Calculated properties

ZrScMg (P4/nmm) | PET-OMat-S (machine-learned potential) | elastic constant C44 43.12 GPa | Poisson's ratio (Hill average) 0.299 | longitudinal speed of sound in a polycrystal 4.783 km/s | transverse speed of sound in a polycrystal 2.563 km/s | elastic Debye temperature 298.2 K
HgCd<sub>5</sub>O<sub>6</sub> (C2/m), Zn dopant on a Cd site (site 2 of 3), site fraction 1/15 | vdW-DF-C09 (remark: doubtful: the average over energy may be far from the value at the Fermi level itself, and can even change the other way) | density of states within about 0.4 eV of the Fermi level 0.297 states/eV per atom
Heusler HfPd2Sn (Fm-3m), (110) surface, 9.2 Å film | HSE06 | calculated band gap 0.00 eV
PbCaBa (P4/nmm) | PBEsol | lowest optical phonon at the zone centre (negative if imaginary) 42.58 cm⁻¹
Mg<sub>5</sub>Sr (P6/mmm) | TM | density of states within about 0.4 eV of the Fermi level 0.590 states/eV per atom
RhIr<sub>8</sub>(100) surface (I4/mmm), film thickness 4.1 Å | HSE06 | work function 4.44 eV
Ba4SbBr5 (C2/m), (110) surface, 14.2 Å film | LDA | ionization potential 4.16 eV
Nb8ReN9 (Cm), middle pair | r2SCAN | density of states within about 0.4 eV of the Fermi level 0.245 states/eV per atom